Formula  Space group  Case  Functional  Remark  Apparent carrier concentration from the magnitude of the mean Hall coefficient at 295 K [×10²² cm⁻³]  Hall mobility per nm of mean free path at 295 K [cm²/Vs]
Mo3Sb7  Im-3m, no. 229  at the r2SCAN equilibrium geometry  r2SCAN+SOC + Boltzmann transport with a constant mean free path  the same calculation in r2SCAN missed its lab check  8.67  0.283
BaAu2Sb2  P21/m, no. 11  structure optimized with r2SCAN, axes chosen so that c > a > b  LAK + Boltzmann transport with a constant mean free path  the same calculation in r2SCAN missed its lab check; without dispersion, so weakly bound layers or chains may lie too far apart; so anisotropic that a polycrystal's value can lie far from the mean  1.89  1.40